Th2Ge (space group I4/mcm) by r2SCAN → total DOS at the Fermi energy calculated with SOC 0.62 per eV per atom
Ta2CuP (space group P21/m) by r2SCAN → total DOS at the Fermi energy calculated with SOC 0.22 per eV per atom, E_coh (SOC) 6.11 eV atom⁻¹
Ni2IrZnB (space group P4/mmm) by r2SCAN → total DOS at the Fermi energy calculated with SOC 0.15 per eV per atom, E_coh (SOC) 4.81 eV atom⁻¹
Ta2Ru5CuB2 (space group P4/mbm) by r2SCAN → total DOS at the Fermi energy calculated with SOC 0.63 per eV per atom, E_coh (SOC) 6.59 eV atom⁻¹
ErNi4Au (space group F-43m) by r2SCAN (remark: 4f levels left out) → total DOS at the Fermi energy calculated with SOC 0.86 per eV per atom
ZrTaSn (space group I4/mmm) by r2SCAN → total DOS at the Fermi energy calculated with SOC 0.46 per eV per atom
Y3RhIr2In2Sn (space group Amm2) by r2SCAN → total DOS at the Fermi energy calculated with SOC 0.62 per eV per atom
Ga3Sn2 (space group R-3m) by r2SCAN → total DOS at the Fermi energy calculated with SOC 0.46 per eV per atom
Rb4NaPu3O8 (space group R-3m) by r2SCAN → total DOS at the Fermi energy calculated with SOC 0.53 per eV per atom
Cu2NiSnSe4 (space group C2) by r2SCAN → total DOS at the Fermi energy calculated with SOC 0.11 per eV per atom
CoTa4S8 (space group P63/mmc) by r2SCAN → total DOS at the Fermi energy calculated with SOC 0.30 per eV per atom, E_coh (SOC) 5.64 eV atom⁻¹
Ni2IrPt5 (space group Pbam) by r2SCAN → total DOS at the Fermi energy calculated with SOC 1.13 per eV per atom, E_coh (SOC) 5.20 eV atom⁻¹
BaAu3Zn2 (space group Cmcm) by r2SCAN → total DOS at the Fermi energy calculated with SOC 0.34 per eV per atom
MnNiSb4 (space group P2/m) by r2SCAN → total DOS at the Fermi energy calculated with SOC 0.38 per eV per atom
Sr2Pd6InSb (space group C2/m) by r2SCAN → total DOS at the Fermi energy calculated with SOC 0.46 per eV per atom
PdRhTe3 (space group Cmc21) by r2SCAN → total DOS at the Fermi energy calculated with SOC 0.63 per eV per atom